Calculated properties

## diamond cubic Si [Fd-3m], Fe migration by the interstitial mechanism, path: the lowest for long-range travel, charge 0
HSE results
remark: the same calculation in r2SCAN missed its lab check
activation volume for migration (positive when the barrier increases with pressure): 5.9 Å3
strain derivative of the migration barrier for biaxial strain in the (001) plane (tensile positive), minimum over orientations: -46 meV/%
maximum ∂Em/∂ε_biax over orientations, (001) plane, tensile strain positive: -45 meV/%
smallest signed change in migration barrier per unit tensile strain over all orientations, uniaxial stress along [110]: -28 meV/%
max. dE_m/dε over orientations (uniaxial stress ∥ [110], tensile ε > 0): -15 meV/%

## 4H-silicon carbide [P63mc], interstitial Zn (Zn_{i}) diffusion, path: the lowest for long-range travel within one plane, charge 0
r²SCAN results
remark: a rival form or path lies close; not checked against measurements
activation volume for migration (positive when the barrier increases with pressure): -0.1 Å3
∂Em/∂ε_biax in the (001) plane, tensile strain positive: 76 meV/%
smallest signed change in migration barrier per unit tensile strain over all orientations, uniaxial stress along [100]: 20 meV/%
max. dE_m/dε over orientations (uniaxial stress ∥ [100], tensile ε > 0): 52 meV/%